First-principles data

Q: What does PBE+D3(BJ) give for NbSe2 (space group P63/mmc)?
A: The ΔHf is -0.85 eV per atom.

Task: estimate the SevenNet-0 (machine-learned potential) result for Rh2CdGe3 (rhodium cadmium germanide) (space group Fmm2).
Answer: ΔHf -0.38 eV per atom

Q: What does PBEsol give for the Ti-Ta-Ru compound TiTaRu2 (space group P4/mmm)?
A: The ΔHf is -0.53 eV per atom.

Q: What does PBE+D3(BJ) give for InSb3Se3Te3 (space group Cm)?
A: The ΔHf is -0.22 eV per atom.

Task: estimate the PBEsol result for InVO3 (indium vanadium oxide) (space group Pnma).
Answer: ΔHf -1.90 eV per atom

Q: What does LDA give for TiSnS2Se2 (space group P3m1)?
A: The ΔHf is -0.86 eV per atom.

Task: estimate the PBE result for a sheet of InGaSe2 (indium gallium selenide) (space group R3m) (1 layer) (remark: doubtful: it includes the strain energy of another functional's geometry).
Answer: ΔHf -0.54 eV per atom

Task: estimate the MACE-MPA-0 (machine-learned potential) result for Y3FeCu (space group P63/m).
Answer: ΔHf 0.02 eV per atom